Simulation summary

crystal; case; theory; result
reaction Pt(MeCp)(CH3)2* → Pt(MeCp)(CH3)* + CH3* on Si-terminated PtSi(011) (axes b < a < c); -; rev-vdW-DF2; "abs(ν_imag) at the TS, rigid slab 213 cm^-1; net adsorbate charge at the transition state from Bader analysis -1.42 e"
reaction MoH2Cp2* → MoH2(Cp)* + (Cp)* on Mo(110) precovered with 1.7 (Cp) per nm²; A = 1.75 nm²; rev-vdW-DF2; abs(ν_imag) at the TS, rigid slab 120 cm^-1